cubic titanium trialuminide, Nb_Ti, substitution level 1/8; AM05 (remark: doubtful: it includes the strain energy of another functional's geometry); substitution energy E_sub: 0.4 eV
diamond cubic tin; DFT (PBEsol); DOS near E_F (about ±0.4 eV): 0.084 states/eV per atom
PdVTe4 (space group Cm); DFT (PBEsol); DOS near E_F (about ±0.2 eV): 0.839 states/eV per atom; largest on-site spin moment: 0.000 Bohr magnetons
NaO4I(001) (space group C2/c), 11.7 Å thick film; hybrid DFT (HSE06); electron affinity (EA): 5.5 eV
Zr3RhNiAuZn3 (space group P3), neutral Au-on-Zr antisite, 27-atom cell; r²SCAN+rVV10; DOS near E_F (about ±0.4 eV): 0.590 states/eV per atom
PtNiCuAl3 (space group P3m1), Cd substituting for Cu, 1 in 6; MS-PBEl (remark: doubtful: it includes the strain energy of another functional's geometry); substitution energy E_sub: 1.7 eV
Hf2Au2In (space group P42/mnm); BEEF-vdW; DOS near E_F (about ±0.4 eV): 0.569 states/eV per atom
MoCo2Ni (space group Fmmm); DFT (PBEsol); Debye temperature derived from elastic moduli: 532.7 K
Te6As7P (space group Pm); HSE06+D3(BJ) (remark: doubtful: it includes the strain energy of another functional's geometry); enthalpy of mixing ΔH_mix from the R-3m end members Te3As4 and Te3P4: -1.010 meV per atom
AlCu2Ta (space group P4/mmm); DFT (r2SCAN); computed E_gap: 0.0 eV
CoRh8 (space group I4/mmm); HISS (remark: not the ground state); magnetic moment per atom: 0.9 Bohr magnetons per atom
InTlNa2S4 (space group P2/m), Cd_Tl, substitution level 1/4; DFT (PBEsol); computed largest E_g near the Fermi energy: 0.810 eV; computed electronic gap between occupied and empty levels: 0.000 eV